Computed values

Task: estimate the r²SCAN on r²SCAN+rVV10 geometries result for reacted XeF2 (split into Xe (with no bond to the surface), F (on Si) and CH3F (with CH3 from the slab, with no bond to the surface)) on α-cristobalite SiO2(101) with 2.4 OSiMe3 and 2.4 OH per nm² (coverage 0.61 per nm²) (remark: one of several forms of this termination; other products may be lower).
Answer: shift of the vacuum level by the adsorbate (relative to the adsorbate-free surface) 0.03 eV

Q: What does ωB97X-D3(BJ) give for gaseous Ta(NEtMe)2⁺ (triplet, rearranged, cation of: bis(ethylmethylamido)tantalum) (remark: a ground state's spin is unsure)?
A: The shortest Ta-N distance is 1.931 Å.